Simulation summary

polar orthorhombic (Pca21) Hf0.5Zr0.5O2 with Si on 3.12% of the cation sites, stress-free, one quasi-random Zr16Hf15SiO64 cell by HSE06 (remark: not checked against measurements) -> K_VRH 210 GPa, Hill shear modulus, G_H 109 GPa